Computed values

GGA-PBEsol run on Fe6Ga2N in Fm-3m finished: magnetic moment per atom = 1.02 μ_B/atom
GGA-PBEsol run on AuAg4CuSn4 in Pm, (100) biaxial strain, ε = +0.5% finished: distance from Ag to its farthest first-shell neighbor = 3.498 Å, out-of-plane strain normal to (100) = -0.794 %
rVV10 run on C16Co2F24S8 in P-1 finished: average volume per atom = 14.0 Å^3/atom
rev-vdW-DF2 run on ordered ScAl0.5In0.5S3 in Cm finished: directional harmonic mean hole mass ⟨1/mh*⟩⁻¹ = 0.707 m0
GGA-PBEsol run on Mg2GeS4 in P-3m1 finished: elastic Debye temperature θD = 366.5 K
PET-OMat-S (machine-learned potential) run on Pb2Hg3SnS6 in P3m1 finished: minimum optical phonon frequency ω_min at the Γ point (imaginary modes negative) = -98.16 cm^-1
HISS run on Ta2W3Co4 in P-3m1, in the Ta2W3Mo4 lattice finished: density of states within about 0.2 eV of the Fermi energy = 0.322 states/eV per atom, spin polarization near EF = 38.90 %, largest on-site spin moment = 2.027 Bohr magnetons
GGA-PBEsol run on Cr2B (dichromium boride) in I4/mcm, (001) biaxial strain, ε = -2% finished: density of states within about 0.2 eV of the Fermi energy = 0.807 states/eV per atom, total energy per atom referenced to zero strain = 13.66 meV/atom, half-trace of the in-plane stress tensor (compression negative) = -12.43 GPa
GGA-PBEsol run on Al2B3P4As in R3m, -3% biaxial strain in the (0001) plane, other dimensions held finished: total energy per atom referenced to zero strain = 23.52 meV/atom, half-trace of the in-plane stress tensor (compression negative) = -8.381 GPa
HSE run on BaSr2S3 in C2/m finished: calculated Eg = 3.31 eV
rMS-RPBEl run on ordered PtSSe0.5Te0.5 in P2_1/m, P = 2 GPa finished: density of states within about 0.4 eV of the Fermi energy = 0.250 states/eV per atom
r²SCAN run on CaAgAs2 in P4/nmm (remark: doubtful: it relaxed to a cell whose proportions differ from the given one's by over 8%) finished: density of states within about 0.2 eV of the Fermi energy = 0.660 states/eV per atom